crystal & symmetry & system & theory & remark & ΔE$_{sub}$ [eV] \\
\hline
Ti$_{3}$TaC & C2/m, #12 & N substitutional on C, site fraction 1/6 & r2SCAN meta-GGA & - & -2.1 \\
YRe$_{4}$Si$_{2}$ & P4$_{2}$/mnm, #136 & Pb substitutional on Si, site fraction 1/8 & PET-OMAD-S (machine-learned potential) & - & 4.0 \\
BeSnPAs & I2$_{1}$2$_{1}$2$_{1}$, #24 & Ge substitutional on Sn, site fraction 1/8 & DFT (PBEsol) & - & 0.1 \\
A15 Ta$_{3}$Sn & - & Ca substitutional on Sn, site fraction 1/8 & SCAN+rVV10 & - & 3.9 \\
ZnGa$_{4}$Al$_{5}$ & P$\bar{1}$, #2 & Ge substitutional on Ga (site 2 of 2), site fraction 1/20 & r2SCAN meta-GGA & - & 0.5 \\
Cd$_{3}$SeTe$_{2}$ & Cc, #9 & P substitutional on Se, site fraction 1/6 & DFT (PBEsol) & - & 1.8 \\
MgCu2O3 & Pmmn & Ir substituting for Mg, 1 in 8 & SevenNet-l3i5 (machine-learned potential) & - & 5.5 \\
CoPtGe$_{2}$ & P2$_{1}$/m, #11 & Au substitutional on Co, site fraction 1/8 & SevenNet-l3i5 (machine-learned potential) & - & 0.9 \\
Y$_{2}$ZnMnO$_{6}$ & C2/m, #12 & Fe substitutional on Mn, site fraction 1/4 & r2SCAN+rVV10 & - & 2.4 \\
Y$_{2}$PdCuAl$_{4}$ & Amm2, #38 & Ni substitutional on Cu, site fraction 1/4 & r2SCAN meta-GGA & - & -0.6 \\
Rb2CuBr3 & Pnma & Cl substituting for Br (site 1 of 3), 1 in 24 & PET-OMat-S+D3(BJ) (machine-learned potential) & - & -0.4 \\
Ba$_{6}$PtSb$_{2}$ & P31m, #157 & As substitutional on Sb, site fraction 1/6 & HSE06 hybrid DFT & - & 0.1 \\
ordered Hg$_{0.875}$Zn$_{0.125}$Te & Amm2, #38 & Au substitutional on Hg (site 2 of 4), site fraction 1/14 & BEEF-vdW & doubtful: it includes the strain energy of another functional's geometry & 0.3 \\
Mg$_{2}$Ni$_{3}$As & P6$_{3}$/mmc, #194 & In substitutional on Mg, site fraction 1/12 & AM05 & doubtful: it includes the strain energy of another functional's geometry & 0.4 \\
SrCaI4 & P2/m & Br substituting for I (next to 1 Ca and 2 Sr), 1 in 16 & PET-OMat-S (machine-learned potential) & doubtful: it includes the strain energy of another functional's geometry & -0.6 \\
Mo2GaC MAX phase & P63/mmc & Zn substituting for Ga, 1 in 8 & MACE-MPA-0 (machine-learned potential) & - & 0.3 \\
MgTi & P4/nmm, #129 & Sn substitutional on Mg, site fraction 1/18 & r2SCAN meta-GGA & - & -0.6 \\
ordered GaSe$_{0.75}$S$_{0.25}$ & Pmc2$_{1}$, #26 & P substitutional on Se (site 3 of 3), site fraction 1/12 & r2SCAN+rVV10 & - & 1.7 \\
thortveitite-type Y$_{2}$Si$_{2}$O$_{7}$ & - & La substitutional on Y, site fraction 1/6 & r2SCAN+D3(BJ)-ATM & - & 0.4 \\
Nb$_{3}$S$_{4}$ & P$\bar{3}$m1, #164 & Sb substitutional on Nb (site 1 of 2), site fraction 1/12 & PET-OMat-S (machine-learned potential) & doubtful: it includes the strain energy of another functional's geometry & 3.8 \\
NaCl-type InP & - & Ni substitutional on In, site fraction 1/16 & BLYP & doubtful: it includes the strain energy of another functional's geometry & -0.2 \\
hexagonal GeSb$_{4}$Te$_{7}$ & - & Ru substitutional on Ge, site fraction 1/4 & r2SCAN+rVV10 & - & 0.5 \\
Ta2NbSi2 & P4/mbm & Sc substituting for Nb, 1 in 6 & PET-OMat-S (machine-learned potential) & - & -0.2 \\
Cd$_{2}$AlBiO$_{6}$ & R3, #146 & Zn substitutional on Cd (site 2 of 2), site fraction 1/8 & r2SCAN+D3(BJ)-ATM & - & -0.1 \\